## Ag substituting for Al at the Σ5 (310)[001] symmetric tilt grain boundary in NiAl with the CsCl structure, solute replacing Al at 1.9 Å from the GB plane, coverage of 1 atom per 0.78 nm²
r²SCAN results
remark: not checked against measurements
segregation energy from a substitutional site in bulk NiAl (negative if bound): -0.26 eV

## manganese substituted for nickel at the coincidence interface of NiAl(110) and oxygen-terminated alpha-quartz SiO2(0001), solute on the most open Ni site, one per 1.74 nm², 15:8 cell match, 30° rotation, SiO2 strain 2.9% and 0.8%
r²SCAN results
remark: not checked against measurements; an idealized interface, with no sites tried inside the SiO2; the partner has distorted
segregation energy from a substitutional site in bulk NiAl (negative if bound): -0.56 eV